Calculated properties

Ge2Ni2Ru5Si2 in P3m1, #156, on the lattice of Co5Ni2Si2Ge2
functional: GGA-PBEsol
electronic density of states near the Fermi level (within about 0.4 eV): 0.646 states/eV per atom

ordered SnS0.25Se1.5Te0.25 in P3m1, #156, +4.5% uniaxial strain along [11-20], other dimensions held
functional: HISS
electronic density of states near the Fermi level (within about 0.4 eV): 0.074 states/eV per atom